First-principles data

crystal  space group  theory  electronic permittivity
RbAt  Fm-3m  DFT (r2SCAN)  2.98